At the r²SCAN level, BaAlGeH (#156) shows an electron polaron mass of 0.39 m_e.
According to r²SCAN, La3RhIr (#12) has a field gradient Vzz (Ir) of -14.7 ×10²¹ V/m², a field gradient's asymmetry (Ir) of 0.16, a quadrupole coupling size (Ir) of 290 MHz and a highest NQR line (Ir) of 146 MHz.
According to r2SCAN+rVV10, PtRhTe3 (#166) has a field gradient Vzz (Pt) of 3.71 ×10²¹ V/m² and a field gradient's asymmetry (Pt) of 0.00.
At the r2SCAN with spin–orbit coupling level, Zr3VTe8 (#12) shows an orbital moments (spins along b, V) of -0.026 μB.
At the r2SCAN with spin–orbit coupling level, CrRh5As (#123) shows a magnetic anisotropy constant of -0.096 MJ/m³ and a magnetic anisotropy energy of -0.060 meV per magnetic atom.
At the r²SCAN level, Na2HgPdF6 (#1) shows a field gradient Vzz (Hg) of -34.4 ×10²¹ V/m², a field gradient's asymmetry (Hg) of 0.08, a quadrupole coupling size (Hg) of 322 MHz and a highest NQR line (Hg) of 161 MHz.
At the r²SCAN level, La3RuPt2Sn3 (P-62m) shows a field gradient Vzz (Ru) of -1.22 ×10²¹ V/m².
At the r²SCAN level, Ra2LuIrO6 (#225) shows a spin wave stiffness of 456 meV Å² and an exchange stiffness of 2.5 pJ/m.
According to r²SCAN, Ca8AuZn2 (C2/m) has a magnetic moment of 0.0 μB per atom.
According to r2SCAN with spin–orbit coupling, RaFe2Se4 (#87) has a magnetic anisotropy constant of -0.24 MJ/m³.
According to r²SCAN, a neutral Sr vacancy in Sr3CaIrO6 (R-3c) (Sr-rich) has a unrelaxed formation energy of 7.16 eV.
At the r²SCAN level, Hf2TaAu (P4/mmm) shows a field gradient Vzz (Au) of -24.5 ×10²¹ V/m², a field gradient's asymmetry (Au) of 0.00, a quadrupole coupling size (Au) of 324 MHz and a highest NQR line (Au) of 162 MHz.
At the r²SCAN level, Sr2Ag3AuSn4 (P-4m2) shows a field gradient Vzz (Au) of -2.83 ×10²¹ V/m² and a field gradient's asymmetry (Au) of 0.00.
According to r2SCAN+U, GdV(PO4)2 (#5) has a rms displacement at 298 K (Gd, a) of 0.086 Å, a rms displacement at 298 K (Gd, b) of 0.081 Å, a rms displacement at 298 K (Gd, c) of 0.064 Å, a rms displacement at 298 K (V, a) of 0.068 Å, a rms displacement at 298 K (V, b) of 0.069 Å and a rms displacement at 298 K (V, c) of 0.062 Å.
At the HSE06 with spin–orbit coupling level, holes in 3R-CaGe2 (R-3m) shows a Seebeck coefficient at 600 K (doping 1e+18 per cm³) of -39 μV/K, a Seebeck coefficient at 600 K (doping 1e+19 per cm³) of -39 μV/K, a Seebeck coefficient at 600 K (doping 1e+20 per cm³) of -36 μV/K and a Seebeck coefficient at 600 K (doping 1e+21 per cm³) of 15 μV/K.
At the r²SCAN level, Au-197 Moessbauer spectrometry of LaNiAuSn2 (#129) shows a quadrupole splitting (Au) of -1.49 mm/s, a field gradient Vzz (Au) of -14.1 ×10²¹ V/m² and a field gradient's asymmetry (Au) of 0.00.
At the r²SCAN level, Sr2BN2Br (#166) (at 600 K) shows a lattice thermal conductivity within one 100 nm grain (a) of 3.0 W/(m K), a lattice thermal conductivity within one 100 nm grain (b) of 3.0 W/(m K) and a lattice thermal conductivity within one 100 nm grain (c) of 1.4 W/(m K).
At the r2SCAN with HSE06 band edges level, N substituting for O in SrY2Si3O10 (#2) (site 2i at 0.24 0.89 0.49, in the growth that favours it most) shows a formation energy with Fermi level at valence band top (charge +2) of -0.33 eV.
According to r2SCAN with spin–orbit coupling, ZrMnNi6 (#123) has a magnetic anisotropy constant of -0.15 MJ/m³ and a magnetic anisotropy energy of -0.046 meV per magnetic atom.
At the r2SCAN+rVV10 level, Ho6RhBi2 (#189) shows a field gradient Vzz (Rh) of 11.7 ×10²¹ V/m², a field gradient's asymmetry (Rh) of 0.00, a field gradient Vzz (Bi) of -6.30 ×10²¹ V/m², a field gradient's asymmetry (Bi) of 0.00, a quadrupole coupling size (Bi) of 64.3 MHz and a highest NQR line (Bi) of 10.7 MHz.
According to r2SCAN+U, GeVO4 (#82) (at 300 K) has a lattice thermal conductivity within one 100 nm grain (a) of 4.9 W/(m K), a lattice thermal conductivity within one 100 nm grain (b) of 4.9 W/(m K) and a lattice thermal conductivity within one 100 nm grain (c) of 3.5 W/(m K).
According to r2SCAN+rVV10, Sr6AsP2 (Pnnm) has an electrons per atom (filled shells, As 4s) of 1.8, a band centre from the valence band top (filled shells, As 4s) of -10.31 eV, an electrons per atom (filled shells, As 4p) of 5.0, a band centre from the valence band top (filled shells, As 4p) of -2.19 eV, an electrons per atom (filled shells, P 3p) of 5.0 and a band centre from the valence band top (filled shells, P 3p) of -2.26 eV.
At the r2SCAN with HSE06 band edges level, O vacancy in Sc3Ga5O12 (Ia-3d) (remark: further charges may be stable) shows an emission width at 300 K (hole capture at charge 0) of 0.68 eV.
According to HSE06 with spin–orbit coupling, free holes in CdAl4P4Se (#160) has a highest power factor over relaxation time (300 K) of 3.7 ×10¹⁰ W/(m K² s).
According to HSE06 with spin–orbit coupling, SrLaTa2O3N3 (P1) has a undoped Seebeck coefficient (best conducting, 900 K) of -449 μV/K, a undoped Seebeck coefficient (second, 900 K) of -1161 μV/K and a undoped Seebeck coefficient (third, 900 K) of 578 μV/K.
According to HSE06 with spin–orbit coupling, holes in NiPd3S4 (P42/m) has a highest power factor over relaxation time (300 K) of 12 ×10¹⁰ W/(m K² s), a highest power factor over relaxation time (600 K) of 25 ×10¹⁰ W/(m K² s) and a highest power factor over relaxation time (900 K) of 33 ×10¹⁰ W/(m K² s).
At the r2SCAN+rVV10 level, CuGaS2(110) (I-42d) covered by Si3Ge(112) (P-4m2) [diamond structure (110)] (remark: not checked against measurements) shows a valence offset (film less substrate) of 0.63 eV and a conduction offset (film less substrate) of -0.20 eV.
According to HSE06, Be vacancy in chalcopyrite BeSnAs2 (I-42d) has a transition level above valence band (+2/+1) of 0.07 eV, a transition level below conduction band (+2/+1) of 1.26 eV, a transition level above valence band (+1/0) of 0.12 eV, a transition level below conduction band (+1/0) of 1.21 eV, a transition level above valence band (0/-1) of 0.38 eV and a transition level below conduction band (0/-1) of 0.96 eV.
According to HSE06 with spin–orbit coupling, WSe2 (#187) has a undoped conductivity over relaxation time (600 K) of 7.4e-06 ×10¹⁸ per Ω m s.
According to HSE06, SrScIrO6 (#149) has a computed least direct gap of 1.00 eV.
According to r²SCAN, Pt6In2H (#225) has a field gradient Vzz (Pt) of -5.31 ×10²¹ V/m² and a field gradient's asymmetry (Pt) of 0.00.
According to r2SCAN+U+rVV10, Fr2CoCl5 (#107) has a formation energy of -1.5 eV per atom.